First-principles data

Crystal	Method	Remark	Barrier height ΦBn [eV]	Barrier height ΦBp [eV]
Pnma ZrGe(110) on Cmcm InI(111)	r2SCAN+rVV10 with HSE06 band edges	this method failed a lab check: a barrier's change between two metals on one substrate	0.685	0.731